Computed values

tetragonal intermetallic FeCu12In3 [P4/mmm, no. 123] (+3% uniaxial strain along [100]) was studied in DFT (r2SCAN), where its DOS near EF (about ±0.4 eV) equals 0.385 states/eV per atom, its spin polarization P close to the Fermi level equals -28.86 %, its maximum site-projected spin moment equals 2.984 Bohr magnetons and its applied uniaxial stress (σ > 0 for tension) equals 1.190 GPa. hexagonal Mn2Ge (manganese germanide) [P63/mmc, no. 194] (spins alternating (11-20) planes) was studied in HSE12s, where its DOS near EF (about ±0.4 eV) equals 0.250 states/eV per atom and its maximum site-projected spin moment equals 4.046 Bohr magnetons. orthorhombic Nb2WReS8 (niobium tungsten rhenium sulfide) [Pmm2, no. 25] was studied in N12, where its DOS near EF (about ±0.4 eV) equals 0.485 states/eV per atom. hexagonal Ta2WMoSe8 (tantalum tungsten molybdenum selenide) [P-6m2, no. 187] (-0.8% uniaxial strain along [11-20]) was studied in SOGGA, where its DOS near EF (about ±0.4 eV) equals 0.366 states/eV per atom. hexagonal intermetallic HfZrCu2Ga2 [P-6m2, no. 187] was studied in hybrid DFT (HSE06), where its DOS near EF (about ±0.4 eV) equals 0.512 states/eV per atom. Within DFT (r2SCAN), tetragonal intermetallic La5Ag2Sn [I4/mcm, no. 140] is found to have a DOS near EF (about ±0.4 eV) of 1.194 states/eV per atom. Within DFT (PBEsol), monoclinic intermetallic NbPt3 [P21/m, no. 11] (-1.2% biaxial strain in the (010) plane) is found to have a DOS near EF (about ±0.4 eV) of 0.510 states/eV per atom, an elastic strain energy of 7.290 meV atom⁻¹ and an average in-plane stress (tensile positive) of -6.309 GPa. Within EV93, trigonal HfS2Te2W [P-3m1, no. 164] (-0.5% biaxial strain in the (0001) plane) is found to have a DOS near EF (about ±0.4 eV) of 0.452 states/eV per atom. tetragonal Bi4Br2CaO6 [I4/mmm, no. 139] was studied in BEEF-vdW, where its DOS near EF (about ±0.4 eV) equals 0.210 states/eV per atom. trigonal ScTi3Bi2P2 (scandium titanium bismuth phosphide) [P3m1, no. 156] (P3m1 order with 24% unlike pairs) was studied in AM05 (remark: doubtful: a label or description may not fit the structure that was computed), where its DOS near EF (about ±0.4 eV) equals 0.669 states/eV per atom. Ti8NiZn3 [P4/mmm] was studied in DFT (LDA), where its DOS near EF (about ±0.4 eV) equals 0.937 states/eV per atom. Within optB88-vdW, tetragonal intermetallic MnRu4Pb3 [I4/mmm, no. 139] is found to have a DOS near EF (about ±0.4 eV) of 0.682 states/eV per atom and a maximum site-projected spin moment of 3.431 Bohr magnetons. TiNbSnS6 [P-31c] was studied in HSE06+D3(BJ) (remark: doubtful: the average over energy may be far from the value at the Fermi level itself, and can even change the other way), where its DOS near EF (about ±0.4 eV) equals 0.172 states/eV per atom. orthorhombic B3C5U4 [Pmm2, no. 25] (+3.6% uniaxial strain along [100]) was studied in rVV10+SOC, where its DOS near EF (about ±0.4 eV) equals 1.423 states/eV per atom. Within MVS, PdAu2 [Cmmm] is found to have a DOS near EF (about ±0.4 eV) of 0.328 states/eV per atom. Mn5Ga2Sn [I-4m2] was studied in DFT (PBEsol) (remark: not the ground state), where its DOS near EF (about ±0.4 eV) equals 0.978 states/eV per atom and its maximum site-projected spin moment equals 2.849 Bohr magnetons.